Task: estimate the r2SCAN result for Pd4AgAu (Cmmm).
Answer: mean imaginary part of the interband dielectric function from 800 to 2500 nm 41

Q: What does r2SCAN give for BC2Ta4 (Cmcm, No. 63)?
A: The 400–700 nm absorption cross section per volume of a sphere in water in the small-particle limit is 14 μm²/μm³ and the 700–1350 nm absorption cross section per volume of a sphere in water in the small-particle limit is 3.9 μm²/μm³.

Q: What does r2SCAN give for Al4FeRh5 (P4/mmm, No. 123)?
A: The iron site moment is 3.42 μ_B.

Q: What does r2SCAN give for CaF8Y2 (Cm, No. 8)?
A: The energy separation ΔE to the next valence band is 0.00 eV.

Q: What does r2SCAN give for Pd6Si2B (P-62m)?
A: The unscreened free-carrier plasma energy ħω_p is 5.40 eV, the lowest bare plasma energy over all polarisations is 5.03 eV, the lowest plasmon excitation energy is 15.38 eV, the αs (opaque sample) is 45 %, the visible transmittance T_vis at a film thickness of 10 nm is 25 % and the bandwidth of hyperbolic dispersion is 0.00 eV.

Q: What does r2SCAN give for AsO5Sb (C2/c, No. 15)?
A: The K0 is 85 GPa.

Task: estimate the r2SCAN result for GeIn2Sr5 (I4/mcm, No. 140).
Answer: density of electronic states at εF 0.72 per eV per atom

Task: estimate the r2SCAN+rVV10 result for KCdICl2 (Cmcm).
Answer: E_hull 54 meV per atom, E_coh 2.79 eV/atom, density ρ 3.80 g/cm3 and ΔEf with SOC -1.523 eV/atom